Calculated properties

Calculations on Ba4ZnNi2O9 (#150) with r²SCAN+U yield a ρ of 6.38 g/cc. With r²SCAN, we obtain for LaAgO2 (R-3m) a ρ of 5.96 g/cc, an energy above the lowest-energy combination of other phases of 22 meV/atom and a cohesion energy of 5.48 eV/atom.